First-principles data

In experiments on I (Cmce), the band gap is 1.3 eV.
Q: What does HSE06+D3 give for orthorhombic I (Cmce, No. 64)?
A: The computed band gap is 1.79 eV.

As measured, BaF2 (Fm-3m) has a static permittivity of 7.33 (fluorite, single crystal, at 1 MHz).
Task: estimate the r2SCAN+D4 result for cubic BaF2 (Fm-3m, No. 225).
Answer: static permittivity 7.6

Experiment gives Cr2O3 (R-3c) an ordered moment of 2.8 μB (corundum, for Cr, neutron diffraction).
Task: estimate the rVV10 result for Cr2O3 (R-3c, No. 167).
Answer: spin moment of Cr 2.21 μB

Task: estimate the revPBE+D3 result for GdAlO3 perovskite.
Answer: electronic permittivity 4.51